Compound, Symmetry, System, Method, Remark, Result
cubic TiN, Fm-3m, "freestanding 1.06 nm (100) film, 5 atomic layers, with 5.6 H atoms/nm² adsorbed in an ordered layer on the top face, 300 K, current along [011]", r2SCAN, not checked against measurements; the adsorbed layer is unstable against desorbing as molecules, ballistic conductance per width 15.6 G₀/nm; ballistic conductance per cross-sectional area 1.14 ×10¹⁵ S/m²; ratio to the bulk's ballistic conductance per area 0.907; ratio to the bulk's conductivity (at the same constant relaxation time) 0.818; ratio to the clean film's ballistic conductance (along the same crystal direction) 0.891
tetragonal NbP, I4₁md, "freestanding 0.67 nm (100) film, 4 atomic layers, with 2.6 F atoms/nm² adsorbed in an ordered layer on the top face, 300 K, current along [010]", PBEsol on rescaled r2SCAN geometries, not checked against measurements, ballistic conductance per width (Fermi level shifted by -0.2 eV) 3.84 G₀/nm; ballistic conductance per width (Fermi level shifted by -0.1 eV) 3.29 G₀/nm; ballistic conductance per width (Fermi level shifted by +0.1 eV) 3.72 G₀/nm; ballistic conductance per width (Fermi level shifted by +0.2 eV) 3.05 G₀/nm
cubic OsSi, Pm-3m, "freestanding 2.97 nm (111) film, 35 atomic layers, both faces Si-terminated, 300 K, current along [10-1]", r2SCAN, not checked against measurements, ballistic conductance per width (Fermi level shifted by -0.2 eV) 13.8 G₀/nm; ballistic conductance per width (Fermi level shifted by -0.1 eV) 13.5 G₀/nm; ballistic conductance per width (Fermi level shifted by +0.1 eV) 14.7 G₀/nm; ballistic conductance per width (Fermi level shifted by +0.2 eV) 13.1 G₀/nm
hexagonal MoP, P-6m2, "freestanding 0.65 nm (11-20) film, 4 atomic layers, with 5.6 H atoms/nm² adsorbed in an ordered layer on the top face, 300 K, current along [1-100]", RPBE on rescaled r2SCAN geometries, not checked against measurements; functionals differ widely on its moments, ballistic conductance per width (Fermi level shifted by -0.2 eV) 2.42 G₀/nm; ballistic conductance per width (Fermi level shifted by -0.1 eV) 2.93 G₀/nm; ballistic conductance per width (Fermi level shifted by +0.1 eV) 2.84 G₀/nm; ballistic conductance per width (Fermi level shifted by +0.2 eV) 3.34 G₀/nm
cubic OsAl, Pm-3m, "freestanding 0.42 nm (110) film, 2 atomic layers, 300 K, current along [001]", PBEsol + non-self-consistent spin-orbit coupling on rescaled r2SCAN geometries, not checked against measurements, ballistic conductance per width 7.69 G₀/nm; ballistic conductance per cross-sectional area 1.41 ×10¹⁵ S/m²; ratio to the bulk's ballistic conductance per area 1.16; ratio to the bulk's conductivity (at the same constant relaxation time) 0.896
tetragonal NbAs, I4₁md, "freestanding 2.95 nm (001) film, 20 atomic layers, unlike faces with the top one Nb-terminated, 300 K, current along the more conductive in-plane <100> axis", r2SCAN, "not checked against measurements; magnetic here, unlike the bulk, perhaps spuriously", ballistic conductance per width 6.42 G₀/nm; ballistic conductance per cross-sectional area 0.169 ×10¹⁵ S/m²; ratio to the bulk's ballistic conductance per area 3.35; ratio to the bulk's conductivity (at the same constant relaxation time) 2.65; share of the ballistic conductance in the majority spin channel 50 %
NiSi, Pnma, "free-standing 1.11 nm thick (001) film, 16 atomic layers, both faces Si-terminated and cut 0.59 Å above the next Ni layer, with 5.9 O atoms/nm² adsorbed in an ordered layer on the top face, 300 K, current along [100]", PBEsol on rescaled r2SCAN geometries, not checked against measurements, ballistic conductance per width 7.08 G₀/nm; ballistic conductance per cross-sectional area 0.494 ×10¹⁵ S/m²; ratio to the bulk's ballistic conductance per area 0.755; ratio to the bulk's conductivity (at the same constant relaxation time) 0.488; ratio to the clean film's ballistic conductance (along the same crystal direction) 1.11
cubic TaC, Fm-3m, "freestanding 1.93 nm (111) film, 15 atomic layers, both faces Ta-terminated, 300 K, current along [1-21]", RPBE on rescaled r2SCAN geometries, not checked against measurements, ballistic conductance per width (Fermi level shifted by -0.2 eV) 13.6 G₀/nm; ballistic conductance per width (Fermi level shifted by -0.1 eV) 14.4 G₀/nm; ballistic conductance per width (Fermi level shifted by +0.1 eV) 11.8 G₀/nm; ballistic conductance per width (Fermi level shifted by +0.2 eV) 12.5 G₀/nm
orthorhombic TiSi₂, Cmcm, "freestanding 4.28 nm (010) film, 31 atomic layers, both faces Si-terminated and cut 1.99 Å above the next Ti layer, 300 K, current along [001]", r2SCAN, not checked against measurements, ballistic conductance per width (Fermi level shifted by -0.2 eV) 23.2 G₀/nm; ballistic conductance per width (Fermi level shifted by -0.1 eV) 22.7 G₀/nm; ballistic conductance per width (Fermi level shifted by +0.1 eV) 22.0 G₀/nm; ballistic conductance per width (Fermi level shifted by +0.2 eV) 22.0 G₀/nm
Ta2N, P-3m1, "free-standing 2.94 nm thick (0001) film, 18 atomic layers, both faces Ta-terminated and cut 1.26 Å above the next N layer, 300 K, current along [11-20]", r2SCAN, not checked against measurements, ballistic conductance per width (Fermi level shifted by -0.2 eV) 19.4 G₀/nm; ballistic conductance per width (Fermi level shifted by -0.1 eV) 19.4 G₀/nm; ballistic conductance per width (Fermi level shifted by +0.1 eV) 21.4 G₀/nm; ballistic conductance per width (Fermi level shifted by +0.2 eV) 22.3 G₀/nm
tetragonal TaAs, I4₁md, "freestanding 1.17 nm (001) film, 8 atomic layers, unlike faces with the top one Ta-terminated, with 8.4 F atoms/nm² adsorbed in an ordered layer on the top face, 300 K, current along the more conductive in-plane <100> axis", r2SCAN, not checked against measurements, ballistic conductance per width 5.91 G₀/nm; ballistic conductance per cross-sectional area 0.391 ×10¹⁵ S/m²; ratio to the bulk's ballistic conductance per area 9.57; ratio to the bulk's conductivity (at the same constant relaxation time) 7.91
cubic TaN, Fm-3m, "freestanding 1.14 nm (111) film, 9 atomic layers, both faces Ta-terminated, 300 K, current along [1-21]", RPBE on rescaled r2SCAN geometries, not checked against measurements, ballistic conductance per width (Fermi level shifted by -0.2 eV) 12.0 G₀/nm; ballistic conductance per width (Fermi level shifted by -0.1 eV) 13.6 G₀/nm; ballistic conductance per width (Fermi level shifted by +0.1 eV) 13.9 G₀/nm; ballistic conductance per width (Fermi level shifted by +0.2 eV) 14.4 G₀/nm
cubic CoSi, P2₁3, "freestanding 1.1 nm (100) film, 20 atomic layers, both faces Co/Si-terminated and cut 0.87 Å above the next Co/Si layer, with 5.2 Cl atoms/nm² adsorbed in an ordered layer on the top face, 300 K, current along the more conductive in-plane <100> axis", r2SCAN, "not checked against measurements; magnetic here, unlike the bulk, perhaps spuriously; functionals differ widely on its moments", ballistic conductance per width 3.20 G₀/nm; ballistic conductance per cross-sectional area 0.226 ×10¹⁵ S/m²; ratio to the bulk's ballistic conductance per area 3.45; ratio to the bulk's conductivity (at the same constant relaxation time) 4.98; share of the ballistic conductance in the better-conducting spin channel 59 %; ratio to the clean film's ballistic conductance (along the same crystal direction) 0.892
cubic PtAl₂, Fm-3m, "freestanding 0.42 nm (110) film, 2 atomic layers, 300 K, current along [001]", RPBE on rescaled r2SCAN geometries, not checked against measurements, ballistic conductance per width 5.79 G₀/nm; ballistic conductance per cross-sectional area 1.06 ×10¹⁵ S/m²; ratio to the bulk's ballistic conductance per area 1.18; ratio to the bulk's conductivity (at the same constant relaxation time) 0.790
hexagonal VSi₂, P6₂22, "freestanding 1.48 nm (0001) film, 7 atomic layers, 300 K, current along [10-10]", PBEsol on rescaled r2SCAN geometries, not checked against measurements, ballistic conductance per width (Fermi level shifted by -0.2 eV) 7.27 G₀/nm; ballistic conductance per width (Fermi level shifted by -0.1 eV) 7.01 G₀/nm; ballistic conductance per width (Fermi level shifted by +0.1 eV) 6.95 G₀/nm; ballistic conductance per width (Fermi level shifted by +0.2 eV) 6.56 G₀/nm
WSi2, I4/mmm, "free-standing 2.95 nm thick (110) film, 13 atomic layers, 300 K, current along [1-1-1]", r2SCAN, not checked against measurements, ballistic conductance per width 8.49 G₀/nm; ballistic conductance per cross-sectional area 0.223 ×10¹⁵ S/m²; ratio to the bulk's ballistic conductance per area 1.46; ratio to the bulk's conductivity (at the same constant relaxation time) 0.814
cubic Ag, Fm-3m, "freestanding 1.19 nm (111) film, 5 atomic layers, with 6.9 O atoms/nm² adsorbed in an ordered layer on the top face, 300 K, current along [10-1]", r2SCAN, "not checked against measurements; magnetic here, unlike the bulk, perhaps spuriously", ballistic conductance per width (Fermi level shifted by -0.2 eV) 8.43 G₀/nm; ballistic conductance per width (Fermi level shifted by -0.1 eV) 8.78 G₀/nm; ballistic conductance per width (Fermi level shifted by +0.1 eV) 9.87 G₀/nm; ballistic conductance per width (Fermi level shifted by +0.2 eV) 9.82 G₀/nm
cubic Mo₃Si, Pm-3n, "freestanding 0.74 nm (111) film, 11 atomic layers, both faces Si-terminated, 300 K, current along [10-1]", RPBE on rescaled r2SCAN geometries, not checked against measurements, ballistic conductance per width (Fermi level shifted by -0.2 eV) 3.67 G₀/nm; ballistic conductance per width (Fermi level shifted by -0.1 eV) 3.21 G₀/nm; ballistic conductance per width (Fermi level shifted by +0.1 eV) 1.93 G₀/nm; ballistic conductance per width (Fermi level shifted by +0.2 eV) 1.99 G₀/nm
Co, P63/mmc, "free-standing 1.84 nm thick (11-20) film, 15 atomic layers, 300 K, current along [1-100]", PBEsol, not checked against measurements; a lower magnetic state may have been missed, ballistic conductance per width 18.7 G₀/nm; ballistic conductance per cross-sectional area 0.787 ×10¹⁵ S/m²; ratio to the bulk's ballistic conductance per area 0.724; ratio to the bulk's conductivity (at the same constant relaxation time) 0.757; share of the ballistic conductance in the majority spin channel 56 %
W2N, I41/amd, "free-standing 0.79 nm thick (001) film, 12 atomic layers, both faces W-terminated and cut 0.14 Å above the next N layer, 300 K, current along the less conductive in-plane <100> axis", PBEsol on rescaled r2SCAN geometries, not checked against measurements, ballistic conductance per width 4.95 G₀/nm; ballistic conductance per cross-sectional area 0.490 ×10¹⁵ S/m²; ratio to the bulk's ballistic conductance per area 0.535; ratio to the bulk's conductivity (at the same constant relaxation time) 0.404
hexagonal TaSi₂, P6₂22, "freestanding 1.75 nm (0001) film, 8 atomic layers, 300 K, current along [11-20]", PBEsol + non-self-consistent spin-orbit coupling on rescaled r2SCAN geometries, not checked against measurements, ballistic conductance per width (Fermi level shifted by -0.2 eV) 9.53 G₀/nm; ballistic conductance per width (Fermi level shifted by -0.1 eV) 10.4 G₀/nm; ballistic conductance per width (Fermi level shifted by +0.1 eV) 9.86 G₀/nm; ballistic conductance per width (Fermi level shifted by +0.2 eV) 9.64 G₀/nm
cubic Rh, Fm-3m, "freestanding 1.21 nm (110) film, 9 atomic layers, with 9.8 N atoms/nm² adsorbed in an ordered layer on the top face, 300 K, current along [1-10]", r2SCAN, "not checked against measurements; magnetic here, unlike the bulk, perhaps spuriously; functionals differ widely on its moments", ballistic conductance per width (Fermi level shifted by -0.2 eV) 24.6 G₀/nm; ballistic conductance per width (Fermi level shifted by -0.1 eV) 23.0 G₀/nm; ballistic conductance per width (Fermi level shifted by +0.1 eV) 22.5 G₀/nm; ballistic conductance per width (Fermi level shifted by +0.2 eV) 21.5 G₀/nm
tetragonal Pt₂Si, I4/mmm, "freestanding 1.22 nm (112) film, 6 atomic layers, 300 K, current along [1-10]", PBEsol + non-self-consistent spin-orbit coupling on rescaled r2SCAN geometries, not checked against measurements, ballistic conductance per width (Fermi level shifted by -0.2 eV) 6.62 G₀/nm; ballistic conductance per width (Fermi level shifted by -0.1 eV) 7.03 G₀/nm; ballistic conductance per width (Fermi level shifted by +0.1 eV) 5.03 G₀/nm; ballistic conductance per width (Fermi level shifted by +0.2 eV) 5.88 G₀/nm
cubic Au, Fm-3m, "freestanding 0.71 nm (111) film, 3 atomic layers, with 6.8 O atoms/nm² adsorbed in an ordered layer on the top face, 300 K, current along [10-1]", RPBE on rescaled r2SCAN geometries, not checked against measurements; partly reconstructed from the ideal cut, ballistic conductance per width 4.48 G₀/nm; ballistic conductance per cross-sectional area 0.477 ×10¹⁵ S/m²; ratio to the bulk's ballistic conductance per area 0.547; ratio to the bulk's conductivity (at the same constant relaxation time) 0.407; ratio to the clean film's ballistic conductance (along the same crystal direction) 0.513